Calculations on HfTiZr2O8 (I-42m) (-1.5% uniaxial strain along [001]) with r²SCAN yield an a-axis length of 5.044 angstrom, a cell parameter along the c axis of 10.25 angstrom, a calculated density of 6.835 g cm⁻³, a mean nearest-neighbour (NN) spacing of 1.983 angstrom, a shortest Ti–neighbor distance in the first coordination shell of 1.857 angstrom and a d_max from Ti to its first coordination shell of 1.857 angstrom. Calculations on Pb2SSe (No. 38) with r²SCAN+rVV10 yield a hole effective mass m_h* harmonically averaged over directions of 0.239 m_0.